formula  space group  system  theory  remark  electron effective mass [m_0]
ordered Cd0.6Zn0.4S0.6Te0.4  Cm  -  AM05  -  0.10
ordered Cd0.125Hg0.375Mg0.5S0.25Se0.75  Cm  -  r2SCAN  -  0.11
ordered BiSeI0.75Cl0.25  Pm  -  r2SCAN  -  0.38
Fr2Te3  Cmc2_1  -  HSE12  -  0.38
BaCa2Br6  P-31m  -  r2SCAN  doubtful  0.36
Hf3S5Te  P31m  2D sheet, 4 layers  LDA  -  0.41
YHBrI  R3m  -  r²SCAN+D3(BJ)  -  1.04
Ag2CdSiS3Se  Cm  -  HISS+SOC  -  0.22
Ag2GeS3  P2_1/c  -  PBEsol  -  0.16
Ba6Sc3AlO12  Amm2  -  r2SCAN  -  1.04
ordered Sn2.5Si0.5N4  Pm  -  r2SCAN  -  0.17
Cs6P2Se5S  Cm  -  r2SCAN  -  0.64
CaBiTe2Br  C2/m  -  PBEsol  -  0.21
Nb3SBr7  P3m1  2D sheet, 1 layer  rVV10  -  2.28
nickel(IV) oxide (NiO2)  P6_3mc  -  rVV10  doubtful: it relaxed to a cell whose proportions differ from the given one's by over 8%  0.77
ordered Ba2AuS2Br0.5Cl0.5  P2/m  -  HSE06  doubtful: the cells may differ in a second way, such as a distortion that only some of them made, so their differences needn't come from the stated change  1.49
ordered K0.75Rb0.25LiTe  I4mm  -  PBEsol  -  0.24
Lu6TeO12  R-3  -  SOGGA11  -  0.71
AgHgPS4  I-4  -  PBEsol  -  0.24
ordered BiAsSe2Te0.75S0.25  Pm  -  rev-vdW-DF2  doubtful: the gap is so narrow that the bands may be inverted  0.13
Cs2Al2P2S  C2/m  -  PBEsol  -  0.40
CsAgTeCl6  P312  -  HSE06  doubtful  1.61
BiSbO3  P21  -  r2SCAN  doubtful  0.68
H3CdSI3  P1  -  r²SCAN+D3(BJ)  -  0.29
PbGeN6Br2  Pm  -  PBEsol  -  0.55
CsRb2MgBr5  Immm  -  EV93  -  0.41
CaTl2Br4  C2/m  -  r2SCAN  -  0.54
WMo2Se3Te3  Cm  2D sheet, 2 layers  vdW-DF-cx  -  0.52
H2P2ZrO6  P-3  2D sheet, 2 layers  TASK  -  1.27
AgMn2AsTe4  I-42m  -  r2SCAN  not the ground state  0.50
ZrSn4S10  C2/m  2D sheet, 2 layers  EV93  doubtful  1.21
ScSbS3  P2_1/m  -  EV93  -  0.85